Crystal	Symmetry	Theory	Result
hexagonal In5IrY3	P-62m, No. 189	r²SCAN	mean Bader charge (Y) 1.62 e; mean Bader charge (Ir) -1.80 e; mean Bader charge (In) -0.61 e
tetragonal RhRb4O4	I4/m, No. 87	r²SCAN	mean Bader charge (Rb) 0.82 e; mean Bader charge (Rh) 1.23 e; mean Bader charge (O) -1.13 e
CsSnAs	C2/m	r²SCAN+rVV10	mean Bader charge (Cs) 0.70 e; mean Bader charge (Sn) 0.35 e; mean Bader charge (As) -1.05 e
Y3Au4Al7	C2/m	r²SCAN	mean Bader charge (Y) 1.68 e; mean Bader charge (Au) -3.09 e; mean Bader charge (Al) 1.05 e